Computed values

transition-state theory on r2SCAN+rVV10 (no better than guessing on published processes) gives the initial uptake of RuO4 after the inhibitor iodoethane (100 Pa; a layer with a one-molecule gap in each cell wherever it stays) on bare Ru(0001) versus amorphous SiO2 with 4.1 OH per nm² (precursor at 10 Pa) (remark: this method missed its lab check on sticking probabilities; first steps on ideal surfaces, not a film's selectivity; one patch of a glass that a learned potential made; the limits are for a further step that takes 1 s or no time; the slab has a lower form; this approach missed its lab check on selectivity; uptake on Ru(0001) may be too high) a lower bound on the base-10 logarithm of the uptake rate on Ru(0001) relative to SiO₂ at 150 °C of 11.3, a lower bound on the base-10 logarithm of the uptake rate on Ru(0001) relative to SiO₂ at 250 °C of 10.0, a lower bound on the base-10 logarithm of the uptake rate on Ru(0001) relative to SiO₂ at 350 °C of 9.1, a maximum log10 ratio of uptake rates, Ru(0001) over SiO₂, at 150 °C (upper bound) of 23.4, a maximum log10 ratio of uptake rates, Ru(0001) over SiO₂, at 250 °C (upper bound) of 22.0 and a maximum log10 ratio of uptake rates, Ru(0001) over SiO₂, at 350 °C (upper bound) of 21.1.